Calculations on Sm4SbSe3 (I4/mmm) (-3% biaxial strain in the (001) plane) with PBEsol yield a net magnetization of 2.9 μ_B/atom.

With HSE06, we obtain for orthorhombic Ag₃FeF₇ (Cmmm) (strained +3.6% in shear between [100] and [001]) a net magnetization of 0.4 μ_B/atom.

Calculations on cubic uranium dialuminide (UAl₂) (Fd3̄m) (uniaxial strain ∥ [001]: +2.4%, transverse dimensions constant) with WC yield a net magnetization of 0.8 μ_B/atom.

Calculations on trigonal MnNa₂F₆ (P3̄1m) with HSE06 yield a net magnetization of 0.3 μ_B/atom.

With PBEsol, we obtain for trigonal VInCaF₆ (P312) (+1% axial strain in the [0001] direction) a net magnetization of 0.2 μ_B/atom.

Calculations on tetragonal NiPt₃ (P4/mmm) (+1.6% axial strain in the [001] direction) with PBEsol+SOC yield a net magnetization of 0.3 μ_B/atom.

Calculations on CuMnO2 (R-3m) with MS0 yield a net magnetization of 1.0 μ_B/atom.

Calculations on tetragonal MnNaCsCl₄Br₂ (I4̄m2) with PBEsol yield a net magnetization of 0.3 μ_B/atom.

Calculations on orthorhombic Mn₄Sr₂Si₃Ge (Amm2) (at 8 GPa) with r2SCAN (remark: doubtful: the cells may be in different spin or electronic states, so their differences needn't come from the stated change) yield a net magnetization of 0.9 μ_B/atom.

With r2SCAN+D3(BJ), we obtain for orthorhombic NdS₃ (Cmcm) (at 2 GPa) a net magnetization of 0.7 μ_B/atom.

With PBEsol, we obtain for CoPd2AuIn2 (P-4m2) a net magnetization of 0.2 μ_B/atom.

With rev-vdW-DF2, we obtain for trigonal V₂Nb₂S₅Se₃ (P3m1) (at 3 GPa) a net magnetization of 0.1 μ_B/atom.